r2SCAN+rVV10 gives an uncharged 180° domain wall in an SnS-type monolayer of GeSe (started between two rows, two walls per 6 cells) (remark: not checked against measurements; the wall may be at a saddle, and functionals differ widely) a domain wall energy (negative if stripe domains are favored) of 163.11 meV/Å and a maximum polar displacement between domain walls normalized to the single-domain value of 1.01.
DFT-LDA predicts that an uncharged 180° domain wall in an SnS-type monolayer of GeS (started between two rows, two walls per 10 cells) (remark: not checked against measurements; the wall may be at a saddle, and functionals differ widely) has a domain wall energy (negative if stripe domains are favored) of 57.01 meV/Å, a wall width (from the steepest gradient between rows) of 6.3 Å and a maximum polar displacement between domain walls normalized to the single-domain value of 0.98.